With HSE06, we obtain for a pair made of a substitutional Ti impurity at the Zr site and a substitutional Si impurity at the Zr site in baddeleyite (ZrO$_2$) (charge +1, spin 1/2, about C1 symmetry, nucleus: Zr with 7 O at 2.04 to 2.28 Å, 2.18 Å from the atom with the most spin) (remark: a lower, rearranged state exists) an e²qQ/h (⁹¹Zr) of -31.0 MHz, a quadrupole asymmetry parameter of 0.20, an integrated spin magnetization in the atom's Voronoi volume of -0.003 electrons, a spin-up minus spin-down s occupation in the atom's PAW sphere of -0.001 electrons and a d-orbital spin population in the atom's PAW sphere of -0.004 electrons.